DFT results

r²SCAN+D3(BJ) run on Pd7Al3 (C2/m) (remark: doubtful: it includes the strain energy of another functional's geometry) finished: ΔHf = -0.77 eV atom⁻¹